Calculated properties

| crystal | space group | system | theory | remark | result | measured |
|---|---|---|---|---|---|---|
| C2H10F10N2Np2 | C2/c | (100) surface, ending in F over 2 F, from the bulk band edges | r2SCAN+rVV10 | - | ionization potential 6.76 eV | - |
| CdMg₂Te₃(101) surface | Cc, #9 | terminated by CdMg2Te3 over CdMg2Te3, from the bulk band edges | HSE06 | - | ionization potential 6.17 eV | - |
| BaSe3 | P-421m | (101) surface, ending in Se over Ba, Se and Se, from the bulk band edges | HSE06 | - | ionization potential 5.18 eV | - |
| zinc blende silicon carbide(100) surface | - | terminated by C over Si | r²SCAN | - | work function 4.81 eV | SiC (3C, F-43m): work function = 5.2 eV (300 K) |
| Cd₂HgS₃ | Cmc2₁, #36 | Nd on the Hg site (Nd(Hg)) | HSE06 | 4f levels left out | transition level above valence band (+1/0) 1.60 eV; transition level below conduction band (+1/0) 0.01 eV | - |
| FeCu₂Ba₂F₁₂(010) surface | P1̄, #2 | terminated by F over F and BaCuF | r²SCAN | - | moment within spheres of topmost atoms (Cu) 0.89 μB; moment within spheres of topmost atoms (Fe) 3.84 μB | - |
| Sr₀.₆₂₅Ca₀.₃₇₅V₄O₉ | P4/n, #85 | random-alloy phase | r2SCAN+U | - | mixing energy 1.9 meV/atom; interaction parameter 0.112 eV per shared site; net spin moment 0.00 μB/atom; density 3.85 g/cm³; volume above Vegard's law -0.5 % | - |
| chalcopyrite zinc silicon arsenide | I4̄2d, #122 | H in an interstitial position (Hᵢ) | HSE06 | - | transition level above valence band (+1/-1) 0.87 eV; transition level below conduction band (+1/-1) 0.90 eV | - |
| Mn0.25In0.75Pd3 | I4/mmm | random alloy | r²SCAN | - | mixing energy 6.6 meV/atom; interaction parameter 0.142 eV per shared site; density 11.07 g/cm³; volume above Vegard's law 0.1 % | - |
| Rh₂BaSi₉(021) surface | C2/c, #15 | terminated by Ba (out of BaRh) over Si, Rh (out of BaRh) and Si, from the bulk band edges | HSE06 | - | ionization potential 3.15 eV | - |
| K2(H6TeO6)(SeO4) | C2/c | (111) surface, ending in KH2 over K, from the bulk band edges | r²SCAN | - | ionization potential 6.68 eV | - |
| monoclinic zirconium oxide | - | C–Hf defect pair (C(O)–Hf(Zr)) | HSE06 | - | net spin moment (charge +4) 0 μB; net spin moment (charge +3) 1 μB; net spin moment (charge +1) 1 μB; net spin moment (charge -2) 0 μB | - |
| HfSiO4 | I41/amd | Al on Si's site next to interstitial H | HSE06 | - | binding energy (positive if they attract) (Fermi level at the valence band's top) 0.25 eV; binding energy (positive if they attract) (Fermi level at mid-gap) 0.83 eV; binding energy (positive if they attract) (Fermi level at the conduction band's bottom) -0.26 eV; binding energy (positive if they attract) (between neutral defects) 6.29 eV | - |
| Al₂₀V₂La(100) surface | Fd3̄m, #227 | terminated by 4 Al over Al | r²SCAN | - | work function 4.34 eV | - |
| GaCrSnO6 | P42nm | (101) surface, ending in O over Cr, from the bulk band edges | r²SCAN | - | electron affinity 6.76 eV | - |
| SmTlSe₂(101̄10) surface | R3̄m, #166 | terminated by Se over TlSm, from the bulk band edges | r2SCAN+rVV10 | 4f levels left out | electron affinity 3.19 eV | - |